HSE06 run on Ti5Ir3 (P4/mmm), substitutional Mg on the Ti site (site 3 of 3), 1-in-20 replacement finished: average DOS within approximately ±0.4 eV of the Fermi level = 0.387 states/eV per atom
PBEsol run on TaVMo8Si6 (C2), neutral vanadium antisite on the Si site (next to 8 Mo and 2 Si), 32-site supercell finished: average DOS within approximately ±0.4 eV of the Fermi level = 0.686 states/eV per atom
TM run on RuB (P-6m2), Pt substituting for Ru, 1 in 18 finished: average DOS within approximately ±0.4 eV of the Fermi level = 0.310 states/eV per atom
PBEsol run on Ta2Nb7 (C2/m) finished: average DOS within approximately ±0.4 eV of the Fermi level = 1.377 states/eV per atom
HSE06 run on MgTi2C (R3m), substitutional N on the C site, 1-in-7 replacement finished: average DOS within approximately ±0.4 eV of the Fermi level = 0.452 states/eV per atom
PBEsol run on MgPd5Ga (P4/mmm), neutral Mg antisite on the Pd site (12-fold site), 28-site supercell finished: average DOS within approximately ±0.4 eV of the Fermi level = 0.489 states/eV per atom
r2SCAN run on YPt5As (P4/mmm), Sn substituting for As, 1 in 4 finished: average DOS within approximately ±0.4 eV of the Fermi level = 0.214 states/eV per atom
PBEsol run on In3GaP2Sb2 (R3m), substitutional Si on the Ga site, 1-in-4 replacement finished: average DOS within approximately ±0.4 eV of the Fermi level = 0.156 states/eV per atom
PBEsol run on SrMg2In6 (Immm), neutral In vacancy (5-fold site), 36-atom cell (remark: doubtful: a label or description may not fit the structure that was computed) finished: average DOS within approximately ±0.4 eV of the Fermi level = 0.400 states/eV per atom
HSE06 run on Zr3Pt4 (R-3) finished: average DOS within approximately ±0.4 eV of the Fermi level = 0.427 states/eV per atom
r2SCAN run on CoPtNi2Al4 (I4/mmm), Si substituting for Al, 1 in 16 finished: average DOS within approximately ±0.4 eV of the Fermi level = 0.349 states/eV per atom, electron spin polarization in an energy window around E_F = -9.84 %, cell spin magnetic moment = 6.024 μ_B, largest atomic spin magnetic moment = 1.296 μ_B
HSE06 run on SrCaNi4Sn2 (P-6m2) finished: average DOS within approximately ±0.4 eV of the Fermi level = 0.467 states/eV per atom